1. BeZn17Te18 [R3m]: SCAN+rVV10 calculated max. energy gap near E$_{F}$ 1.608 eV, calculated HOMO-LUMO gap 1.608 eV
2. (100) AgLaOSe surface [P4/nmm], 10.2 Å film: vdW-DF2 EA 3.63 eV
3. Co$_{2}$Fe$_{3}$ [I4/mmm]: PBEsol+DMFT largest local d moment surviving at long times in the paramagnet 2.270 μB, largest instantaneous d-shell magnetic moment 2.590 μB
4. LiSrAs [Pnma]: PET-OMAD-S (machine-learned potential) K$_{0}$ 39 GPa
5. Sc$_{2}$GeTe [R3m], substitutional selenium on the tellurium site, 1 in 7: GGA-PBEsol mean density of states in a window of roughly ±0.4 eV centred on E$_{F}$ 0.413 states/eV per atom
6. AuCu2Zn [Pmm2]: r²SCAN+SOC mean atomic volume 13.5 Å³ per atom
7. Sc$_{2}$Sb$_{2}$SeS$_{5}$ [Pm]: HSE06+D3 mean atomic volume 24.0 Å³ per atom
8. (100) AlZn$_{2}$Pt$_{5}$ surface [Pbam], 13.5 Å film: GGA-PBEsol work function Φ 4.99 eV
9. Mo$_{3}$TaSe$_{7}$Cl [P1], middle pair: optB88-vdW mean density of states in a window of roughly ±0.4 eV centred on E$_{F}$ 0.501 states/eV per atom
10. rhombohedral NdOF [R-3m]: HISS net magnetic moment μ 1.00 μB per atom
11. Mo2SnS6 [P3m1]: sX-LDA calculated max. energy gap near E$_{F}$ 0.291 eV, calculated HOMO-LUMO gap 0.291 eV
12. Ga2Ti2O7 [P21/c], (010) surface, 14.7 Å film: HSE surface energy γ 0.92 J/m²
13. Cu$_{8}$AuPd$_{5}$ [Amm2]: r²SCAN average distance between Pd and its 13 nearest neighbours 2.751 Å
14. Ir$_{6}$HfSi$_{4}$ [P$\bar{6}$m2], neutral vacant iridium site (12-fold site), 33-atom cell: r²SCAN average displacement of first-nearest-neighbor atoms away from the defect site -0.035 Å, maximum host-atom displacement Δr$_{max}$ 0.097 Å
15. Al$_{2}$Ag$_{3}$Au$_{8}$ [Cmmm]: LDA mean density of states in a window of roughly ±0.4 eV centred on E$_{F}$ 0.310 states/eV per atom
16. zinc-blende BeSe [F-43m], Si substituting for Se, 1 in 27: r²SCAN+rVV10 total magnetization of the cell 2 μB, largest single-site spin moment (m$_{max}$) 0.485 μB